ZrSbSe (C2/m), Ge substituting for Sb, 1 in 10
functional: r²SCAN
energy of substitution: 0.36 eV

LaZn₃Si (Fmm2, no. 42)
functional: WC
mean atomic volume: 18.1 Å³ per atom

SrNiSi (P4/nmm), neutral Ni interstitial, 24-atom cell
functional: HSE
density of states within about 0.4 eV of the Fermi energy: 0.474 states/eV per atom

Ti4SnBiN2 (P-6m2), (11-20) surface, 4.8 Å film
functional: HSE12
remark: doubtful: the k-mesh, or the interpolation on it, may be too coarse
work function: 3.80 eV

Pb₈Mg₂Te₅SSe₄ (Amm2, no. 38)
functional: SCAN+rVV10
reciprocal of the direction-averaged inverse hole effective mass: 0.168 mₑ

CoAg(112̄0) surface (P3m1, no. 156), 8.1 Å slab
functional: rev-vdW-DF2
density of states within about 0.2 eV of the Fermi energy: 0.825 states/eV per atom
spin polarization P close to the Fermi level: -50.31 %
max. atomic spin moment m_s: 1.830 μ_B

TiNi₅Cu₂ (I4/mmm, no. 139), neutral Ni-site vacancy (next to 8 Ni and 4 Ti), pure-element reservoirs, 32-atom supercell
functional: GGA-PBEsol
formation energy: 1.97 eV

PdAu₃Al (C2/m, no. 12), neutral antisite Pd on the Au sublattice (next to 1 Al, 7 Au and 4 Pd), cell size N_atoms = 30
functional: r2SCAN+SOC
density of states within about 0.4 eV of the Fermi energy: 0.308 states/eV per atom

PdNi4Cu4 (I4/mmm), (001) surface, 7.1 Å film
functional: r²SCAN
avg. NN distance r_NN: 2.426 Å
film thickness (nucleus to nucleus): 5.593 Å
shortest interatomic distance: 2.362 Å

ordered CoGe₀.₂Si₀.₈(110) surface (P4/m, no. 83), 18.1 Å slab
functional: GGA-PBEsol
density of states within about 0.2 eV of the Fermi energy: 0.502 states/eV per atom

CuInSn(101) surface (P4₂/mmc, no. 131), 7.3 Å slab
functional: r²SCAN
avg. NN distance r_NN: 2.714 Å
film thickness (nucleus to nucleus): 5.593 Å
shortest interatomic distance: 2.668 Å

Ag₂Cu₃Al₈ (Cmmm, no. 65), neutral antisite Ag on the Cu sublattice (14-fold site), pure-element reservoirs, 26-atom supercell
functional: rMS-RPBEl
remark: doubtful: it includes the strain energy of another functional's geometry
formation energy: 0.66 eV

ilmenite NiTiO3 (R-3), Rh substituting for Ti, 1 in 8
functional: r²SCAN
remark: not the ground state
energy of substitution: 7.68 eV

RbCl2F (Cm), (010) surface, 11.5 Å film
functional: DFT-LDA
remark: doubtful: it includes the strain energy of another functional's geometry
specific surface energy: 0.15 J/m^2

Ag₂CuSbSe₄(100) surface (I4̄2m, no. 121), 14.3 Å slab
functional: HISS
work function: 5.47 eV

MgIrNiGa (F-43m)
functional: HSE
B_0: 168 GPa

Ce₂Pd₂Cd (P4/mbm, no. 127)
functional: HSE
density of states within about 0.2 eV of the Fermi energy: 0.487 states/eV per atom
spin polarization P close to the Fermi level: -0.88 %
max. atomic spin moment m_s: 0.984 μ_B

Ba₃W₂O₉ (R3̄m, no. 166), Sc substituting for Ba (site 2 of 2), 1/6 substitution
functional: GGA-PBEsol
remark: doubtful
net spin magnetic moment per cell: 0.495 μ_B
max. atomic spin moment m_s: 0.112 μ_B

CoPt2Pd2 (I4/mmm), (110) surface, 5.7 Å film
functional: PBEsol+DMFT
largest paramagnetic-state d-shell local moment at long times: 1.804 μ_B
maximum equal-time d-shell moment: 2.012 μ_B

RuCo₄Si₅(110) surface (P4/mmm, no. 123), 8.0 Å slab
functional: HSE
calculated band gap: 0.00 eV

GdAuSn (P63mc), (10-10) surface, 4.0 Å film
functional: HSE
magnetization M: 2.53 Bohr magnetons per atom

MgZn₄Se₄Te(010) surface (Imm2, no. 44), 6.1 Å slab
functional: SevenNet-0 (machine-learned potential)
specific surface energy: 0.34 J/m^2

Zr₂Mo₂C₃(112̄0) surface (R3m, no. 160), 6.3 Å slab
functional: HSE
density of states within about 0.2 eV of the Fermi energy: 0.451 states/eV per atom

Sc₃Se, (001) slab, ~8 Å thick
functional: r²SCAN
density of states within about 0.2 eV of the Fermi energy: 1.125 states/eV per atom